DFT results

DFT (PBEsol) gives the (10-11) Fe3GeSn surface (space group R-3m, #166) (12.7 Å thin film) a γ_surf of 1.48 J/m2. hybrid DFT (HSE06) gives the (11-20) surface of Ti3AgS6 (space group R-3) (8.8 Å film) an E_vac − EF of 5.27 eV.